DFT results

r²SCAN+U+rVV10 predicts that CuMoTeO6 (space group P2_12_12, #18) has a magnetisation of 0.10 T.
DFT-r2SCAN predicts that Ba2CaPt7B2 (space group R-3m, #166) has an electrons per atom (filled shells, Ba 5p) of 6.0, a band centre from the Fermi level (filled shells, Ba 5p) of -13.51 eV, an electrons per atom (filled shells, Pt 5d) of 9.1, a band centre from the Fermi level (filled shells, Pt 5d) of -3.54 eV, an electrons per atom (filled shells, B 2p) of 2.6 and a band centre from the Fermi level (filled shells, B 2p) of -5.38 eV.